Simulation summary

Crystal; Symmetry; Method; Mean interband ε2 from 800 to 2500 nm
Zr5C4O; Immm; DFT (r2SCAN); 17
Co2YBP; I4mm; DFT (r2SCAN); 25